{"compound": "bare Si(100), with buckled dimers (p(2×2))", "system": "surface Si atom (bonded to 3 Si, and to F of the adsorbate; 0.5 Å below the adsorbate-free surface's top heavy atom) beside intact adsorbed SiMe3F, coverage 0.85 per nm²", "method": "r2SCAN+rVV10", "remark": "at best metastable, as a reacted form is lower", "shortest bond length Si-Si [Å]": 2.35, "longest bond length Si-Si [Å]": 2.40, "bond length Si-F (to the adsorbate) [Å]": 1.96}